compound; system; functional; remark; result
amorphous In-Ga mixed oxide with a molar In-to-Ga ratio of 2:1; "O atom (bonded to 4 In; 3.46 Å from the defect) at an O vacancy with one H 4.1 Å away (charge -1; as H on metal; the missing O was bonded to 1 In and 2 Ga; the metals nearest to the vacant site are In at 1.6 Å, In at 1.6 Å, In at 2.9 Å, In at 3.2 Å and Ga at 3.5 Å)"; r2SCAN; "not checked against measurements; a learned potential made the glass; metals trap two of the electrons, and in HSE06 such forms are almost never as stable as charge +1; without the cell's charged background, about 0.2 eV higher per unit of positive charge; with the core hole its sign may differ"; "initial-state O 1s binding-energy shift (relative to its element's mean in the defect-free film) -0.15 eV; initial-state O 1s binding-energy shift (relative to the same atom without the defect) -0.16 eV"
a free-standing (100) film of 8 cation layers cut from tetragonal (P42/nmc) Hf0.5Zr0.5O2; indexed on a 3.6 × 3.6 × 5.2 Å cell, Hf and Zr in alternate planes, with 3 HF taken up on each face per 37 Å² cell; PBEsol on r²SCAN+rVV10 geometries; "not checked against measurements; the bare film is only metastable; it may have no barrier to the lower form; only metastable"; energy change from the bare film (per HF taken up, negative if favorable) -1.847 eV